Calculated properties

monoclinic CaPo4SrTh (space group P2/m); the RPA on the volume (on r²SCAN's orbitals); volume by the RPA: 40.41 Å³ per atom